Task: estimate the DFT (LDA) result for the (100) surface of V6Mo (C2/m) (4.4 Å film) (remark: doubtful: it includes the strain energy of another functional's geometry).
Answer: γ_surf 3.12 J/m2